Computed values

formula	symmetry	method	remark	result	lab value
Au2MnZr	P4/nmm	r²SCAN	the magnetic order is undecided	maximum local magnetic moment 4.10 μB; energy gain of the FM state over the most stable alternative spin configuration -367 meV per magnetic atom	-
CrO2	Pbcn	r²SCAN+U	-	maximum local magnetic moment 1.97 μB; μ_0M_s 0.83 T; magnitude of the spin polarisation P at the Fermi energy 100 %; energy gain of the FM state over the most stable alternative spin configuration 73 meV per magnetic atom	CrO2 (P42/mnm): saturation magnetisation 0.647 T (298 K)
Sc7Si3	R-3	r²SCAN	the magnetic order is undecided	maximum local magnetic moment 0.31 μB; μ_0M_s 0.00 T; magnitude of the spin polarisation P at the Fermi energy 0.00 %; energy gain of the FM state over the most stable alternative spin configuration -1 meV per magnetic atom	-
Cr2Ga3Si	C2	r²SCAN	-	maximum local magnetic moment 2.86 μB; μ_0M_s 0.01 T; magnitude of the spin polarisation P at the Fermi energy 1 %	-
perovskite MoCaO3	-	r²SCAN+U	-	maximum local magnetic moment 1.02 μB; μ_0M_s 0.00 T; energy gain of the FM state over the most stable alternative spin configuration -62 meV per magnetic atom	-
La2NbAg	P21/c	r²SCAN	-	maximum local magnetic moment 0.29 μB; μ_0M_s 0.01 T; magnitude of the spin polarisation P at the Fermi energy 3 %	-
HfGdLiO4	C2/m	r²SCAN	the magnetic order is undecided	maximum local magnetic moment 6.85 μB; μ_0M_s 0.00 T; energy gain of the FM state over the most stable alternative spin configuration 0.0 meV per magnetic atom	-
NbCo2BaN3	P2_1/c	HSE06	-	maximum local magnetic moment 1.89 μB; μ_0M_s 0.00 T	-
CrCaC	P6_3/mmc	r²SCAN	the magnetic order is undecided	maximum local magnetic moment 1.72 μB; μ_0M_s 0.00 T; magnitude of the spin polarisation P at the Fermi energy 0.00 %; energy gain of the FM state over the most stable alternative spin configuration 0.0 meV per magnetic atom	-
Re2Cu3O10	P-1	r²SCAN+U+rVV10	-	maximum local magnetic moment 0.67 μB; μ_0M_s 0.06 T; energy gain of the FM state over the most stable alternative spin configuration -23 meV per magnetic atom	-
Cu5V2O10	P-3m1	r²SCAN+U	the magnetic order is undecided	maximum local magnetic moment 0.71 μB; μ_0M_s 0.00 T; energy gain of the FM state over the most stable alternative spin configuration -17 meV per magnetic atom	-
SrGeRuO5	C2/c	r²SCAN	-	maximum local magnetic moment 0.83 μB; μ_0M_s 0.00 T; energy gain of the FM state over the most stable alternative spin configuration -165 meV per magnetic atom	-
ZnCuMn2	P4mm	r²SCAN	-	maximum local magnetic moment 3.74 μB; μ_0M_s 0.00 T; magnitude of the spin polarisation P at the Fermi energy 0.00 %; energy gain of the FM state over the most stable alternative spin configuration -129 meV per magnetic atom	-
Fe3WC	P4/mmm	r²SCAN	the magnetic order is undecided	maximum local magnetic moment 2.89 μB; μ_0M_s 0.00 T; magnitude of the spin polarisation P at the Fermi energy 0.00 %; energy gain of the FM state over the most stable alternative spin configuration -3 meV per magnetic atom	-
HfCu3O5	P2_1/c	r²SCAN	-	maximum local magnetic moment 0.59 μB; μ_0M_s 0.00 T; energy gain of the FM state over the most stable alternative spin configuration -76 meV per magnetic atom	-
ScMnN2	P4/nmm	r²SCAN	-	maximum local magnetic moment 3.18 μB; μ_0M_s 0.00 T; magnitude of the spin polarisation P at the Fermi energy 0.00 %; energy gain of the FM state over the most stable alternative spin configuration -69 meV per magnetic atom	-
Mn2Sr2AsP2H	Cmcm	r²SCAN	-	maximum local magnetic moment 3.93 μB; μ_0M_s 0.00 T; energy gain of the FM state over the most stable alternative spin configuration -339 meV per magnetic atom	-
MoSc2N	P2_1/m	r²SCAN	the magnetic order is undecided	maximum local magnetic moment 0.19 μB; μ_0M_s 0.00 T; magnitude of the spin polarisation P at the Fermi energy 0.00 %; energy gain of the FM state over the most stable alternative spin configuration -2 meV per magnetic atom	-
Mo3CoMgLiN6	P-6c2	r²SCAN	-	maximum local magnetic moment 2.52 μB; μ_0M_s 0.00 T; magnitude of the spin polarisation P at the Fermi energy 0.00 %; energy gain of the FM state over the most stable alternative spin configuration -97.2 meV per magnetic atom	-
SnZn3Ti2	Cmmm	r²SCAN	the magnetic order is undecided	maximum local magnetic moment 0.34 μB; μ_0M_s 0.00 T; magnitude of the spin polarisation P at the Fermi energy 0.00 %; energy gain of the FM state over the most stable alternative spin configuration -2 meV per magnetic atom	-
Al2FeGe	Pna2_1	r²SCAN	-	maximum local magnetic moment 1.37 μB; μ_0M_s 0.00 T; magnitude of the spin polarisation P at the Fermi energy 0.00 %; energy gain of the FM state over the most stable alternative spin configuration -27.1 meV per magnetic atom	-
MoGa3O6	P2_1/m	r²SCAN+U	-	maximum local magnetic moment 1.69 μB; μ_0M_s 0.00 T; energy gain of the FM state over the most stable alternative spin configuration -101 meV per magnetic atom	-
CrTi3C	P2/m	r²SCAN	the magnetic order is undecided	maximum local magnetic moment 2.18 μB; μ_0M_s 0.25 T; magnitude of the spin polarisation P at the Fermi energy 52 %; energy gain of the FM state over the most stable alternative spin configuration 0.0 meV per magnetic atom	-
In3Co8Ti3Hf2	Pm-3m	r²SCAN	-	maximum local magnetic moment 1.25 μB; μ_0M_s 0.00 T; magnitude of the spin polarisation P at the Fermi energy 0.00 %; energy gain of the FM state over the most stable alternative spin configuration -7 meV per magnetic atom	-
Ni9N	P312	r²SCAN	the magnetic order is undecided	maximum local magnetic moment 0.84 μB; μ_0M_s 0.49 T; magnitude of the spin polarisation P at the Fermi energy 58 %; energy gain of the FM state over the most stable alternative spin configuration 0.0 meV per magnetic atom	-
CrWF6	R32	r²SCAN+U	-	maximum local magnetic moment 2.38 μB; μ_0M_s 0.00 T; energy gain of the FM state over the most stable alternative spin configuration -7 meV per magnetic atom	-
B20 CrSi	-	r²SCAN	the magnetic order is undecided	maximum local magnetic moment 2.04 μB; μ_0M_s 0.28 T; magnitude of the spin polarisation P at the Fermi energy 6 %; energy gain of the FM state over the most stable alternative spin configuration -20.9 meV per magnetic atom	-
PdNi2Co15	P-31m	r²SCAN	-	maximum local magnetic moment 2.11 μB; μ_0M_s 1.77 T; magnitude of the spin polarisation P at the Fermi energy 59 %; energy gain of the FM state over the most stable alternative spin configuration 55 meV per magnetic atom	-
WV2O7	Cm	r²SCAN+U	-	maximum local magnetic moment 0.73 μB; μ_0M_s 0.00 T; energy gain of the FM state over the most stable alternative spin configuration -12 meV per magnetic atom	-
V2TiO6	Pbcn	r²SCAN+U	the magnetic order is undecided	maximum local magnetic moment 0.79 μB; μ_0M_s 0.26 T; energy gain of the FM state over the most stable alternative spin configuration 1 meV per magnetic atom	-
thortveitite-type Co2As2O7	-	r²SCAN+U	-	maximum local magnetic moment 2.63 μB; μ_0M_s 0.00 T; energy gain of the FM state over the most stable alternative spin configuration -10 meV per magnetic atom	-
Ba7Tc8O24	Pm-3m	r²SCAN	-	maximum local magnetic moment 1.28 μB; μ_0M_s 0.00 T; magnitude of the spin polarisation P at the Fermi energy 0.00 %; energy gain of the FM state over the most stable alternative spin configuration -328 meV per magnetic atom	-